First-principles data

| formula | case | theory | remark | result |
|---|---|---|---|---|
| dissociation of adsorbed PF<sub>3</sub> into adsorbed PF<sub>2</sub> and F on Mo(110) | - | harmonic transition-state theory on r2SCAN+rVV10//rev-vdW-DF2 | the same calculation in rev-vdW-DF2 missed its lab check on barriers | log10 k<sub>fwd</sub> (s⁻¹) at 200 °C 9.7; log10 k<sub>fwd</sub> (s⁻¹) at 300 °C 10.3; log10 k<sub>fwd</sub> (s⁻¹) at 400 °C 10.7; log10 of the reverse rate constant in s⁻¹ at 300 °C, per site at unit coverages 0.1; common logarithm of the reaction probability per molecule striking the surface from the gas at 300 °C 0.0 |
| the reaction Ru(cyclo[CCHCHCHCHCH])(tmm)* → Ru(tmm)* + cyclo[CCHCHCHCHCH]* on Ru(0001) | tmm: trimethylenemethane | harmonic transition-state theory on RPBE//rev-vdW-DF2 | - | log10 k<sub>fwd</sub> (s⁻¹) at 200 °C 4.4; log10 k<sub>fwd</sub> (s⁻¹) at 300 °C 5.9; log10 k<sub>fwd</sub> (s⁻¹) at 400 °C 6.9; log10 of the reverse rate constant in s⁻¹ at 300 °C, per site at unit coverages 10.1 |